{"formula": "isolated neutral Ag–Ag atom pair", "case": "lowest electronic state found, classical scattering by the repulsive part of the potential, Ag striking Ag at rest, by laboratory energy", "xc": "scalar-relativistic r²SCAN", "remark": "not checked against measurements", "nuclear stopping cross section (at 200 eV) [eV Å²]": 525, "nuclear stopping cross section (at 600 eV) [eV Å²]": 1010, "nuclear stopping cross section (at 2000 eV) [eV Å²]": 1880, "nuclear stopping cross section (at 6000 eV) [eV Å²]": 3120}
{"formula": "TiC", "sg": "Fm-3m", "case": "Ag diffusion by exchange with a vacancy, replacing titanium, with a titanium-site vacancy as its partner", "xc": "optB86b-vdW on r²SCAN geometries", "remark": "the same calculation in r2SCAN missed its lab check; a lower path may be missing", "activation energy of diffusion at a fixed vacancy concentration [eV]": 3.67}
{"formula": "non-polar orthorhombic HfO2 (space group Pbcn)", "case": "coherent with the (001) plane of the polar phase at +2% biaxial strain, in its own most stable orientation", "xc": "r²SCAN+rVV10", "effective coordination number of Hf": 5.9, "mean bond length of Hf [Å]": 2.109, "effective coordination number of O": 3.0, "mean bond length of O [Å]": 2.109}
{"formula": "Ge dangling bond back-bonded to two Ge and one O near the Al2O3/Ge(001) interface", "case": "0.9 Å into the Ge from interface 1, the upper (001) face of Ge against Al2O3, total charge 0, reaction: Ge• + H2 → Ge-H + H", "xc": "HSE", "remark": "one path at one site in one model; the released atom ends up bonded, not free; not checked against measurements", "energy of the initial state relative to the neutral dangling bond alone and H2 in the gas [eV]": 0.13, "energy of the transition state relative to the neutral dangling bond alone and H2 in the gas [eV]": 0.82, "reaction energy from separated reactants to separated products [eV]": 1.43}